{"compound": "C10H12N6O2", "space_group": "P21/c", "method": "r²SCAN+rVV10", "average partial charge on carbon by Bader partitioning [e]": 0.49, "average partial charge on hydrogen by Bader partitioning [e]": 0.30, "average partial charge on oxygen by Bader partitioning [e]": -1.24, "average partial charge on nitrogen by Bader partitioning [e]": -0.99}
{"compound": "rhombohedral Rb₂PoTe₃O₁₂", "space_group": "R3̄m", "method": "r²SCAN shifted to the HSE06 gap", "direct optical absorption onset E_onset at 1 μm⁻¹ [eV]": 3.23, "theoretical excess of the optical onset over the energy gap [eV]": 0.12, "direct optical absorption onset E_onset at 10 μm⁻¹ [eV]": 3.59, "absorption coefficient at 589 nm from direct transitions [per μm]": 0.00, "ideal solar conversion efficiency of a 0.5 micron thick PV cell without phonon-assisted absorption [%]": 2.5}